Simulation summary

## Co₄Mo₃MgGe₄(1 0 2) (space group I-42m, tetragonal), spin-paired calculation
r2SCAN+rVV10 results
surface energy γ: 2.65 J/m²

## Ta₉Ba₈O₂₇(1 0 0) (space group P4/mmm, tetragonal)
r²SCAN results
surface energy γ: 1.13 J/m²

## triniobium aluminide(2 1 0) (space group P4₂/n, tetragonal)
r²SCAN results
surface energy γ: 2.10 J/m²

## Co₃Si(0 1 0) (space group Cmcm, orthorhombic)
r²SCAN results
surface energy γ: 2.21 J/m²

## GaBS3 (space group R-3c), (0001) surface
r²SCAN results
surface energy γ: 0.12 J/m²

## Cu₅Co₃(0001) (space group R-3m, rhombohedral)
r²SCAN results
surface energy γ: 1.56 J/m²

## Ni₂AcGe(0001) (space group R-3m, rhombohedral), spin-paired calculation
r²SCAN results
surface energy γ: 1.24 J/m²

## Sn₂Ir₁₁RhSc₂B₂(0 0 1) (space group Pmm2, orthorhombic)
r²SCAN results
surface energy γ: 2.35 J/m²

## CuLi₃Te₂(2 0 1) (space group P-4m2, tetragonal)
r2SCAN+rVV10 results
surface energy γ: 0.39 J/m²

## MnFe2N3 (space group Imm2), (010) surface
r²SCAN results
surface energy γ: 1.63 J/m²

## Ca15CrMn2Bi6N6 (space group P4/mmm), (102) surface
r2SCAN+rVV10 results
surface energy γ: 1.10 J/m²

## Nb2VMn3 (space group R-3m), (01-12) surface
r²SCAN results
surface energy γ: 2.67 J/m²

## ScYO₂(10-14) (space group R-3m, rhombohedral)
r²SCAN results
surface energy γ: 1.02 J/m²

## TiFe4Si3 (space group P4/mmm), (112) surface, no spin
r²SCAN results
surface energy γ: 2.58 J/m²

## TiNbAs2 (space group P21/m), (10-1) surface
r²SCAN results
surface energy γ: 1.35 J/m²

## BaC3P3O9NH10 (space group P-1), (010) surface
r²SCAN results
surface energy γ: 0.28 J/m²

## Zr₄Sb₃(4 1 1) (space group I-43d, cubic)
r²SCAN results
surface energy γ: 1.24 J/m²

## PdMn₆Ta(1 0 2) (space group Amm2, orthorhombic)
r²SCAN results
surface energy γ: 1.75 J/m²

## WCuKS₄(3 1 0) (space group I-4, tetragonal)
r²SCAN results
remark: may be polar
surface energy γ: 0.20 J/m²

## CoBr2 (space group Pnnm), (010) surface
r2SCAN+rVV10 results
surface energy γ: 0.58 J/m²

## Zn3Fe2GeS8 (space group Pc), (100) surface
r²SCAN results
remark: perhaps lowered by a distortion
surface energy γ: 0.55 J/m²

## NbTi₂Na₂Te₅(0 0 1) (space group Pmm2, orthorhombic)
r²SCAN results
surface energy γ: 0.46 J/m²

## Cd₃BeAu₄(1 0 3) (space group I4/mmm, tetragonal)
r2SCAN+rVV10 results
remark: perhaps lowered by a distortion
surface energy γ: 0.76 J/m²

## rubidium polyphosphate(01-12) (space group R3m, rhombohedral)
r²SCAN results
remark: may be polar
surface energy γ: 0.19 J/m²

## Fe₈Nb₃Zr(01-11) (space group P3m1, trigonal)
PBEsol results
surface energy γ: 3.07 J/m²

## SnZnMn₂(0 1 0) (space group Cmcm, orthorhombic)
r2SCAN+rVV10 results
surface energy γ: 1.00 J/m²

## Cu₄BaK₂F₁₆(1 0 0) (space group P422, tetragonal)
r²SCAN results
remark: may be polar
surface energy γ: 0.32 J/m²

## Sn₂Al₃Nb₁₅(2 1 1) (space group P4₂/m, tetragonal)
r²SCAN results
surface energy γ: 2.15 J/m²

## Cr₆SbSe₅(11-22) (space group P-62m, hexagonal)
r2SCAN+rVV10 results
surface energy γ: 0.77 J/m²

## Ir₃TaCu₂S₈(1 0 1) (space group I-42m, tetragonal)
r²SCAN results
remark: may be polar
surface energy γ: 1.00 J/m²

## PtHg (space group P4/mmm), (100) surface
r²SCAN results
surface energy γ: 0.86 J/m²

## aluminium orthophosphate(3 1 0) (space group Fd-3m, cubic)
r²SCAN results
remark: perhaps lowered by a distortion
surface energy γ: 1.06 J/m²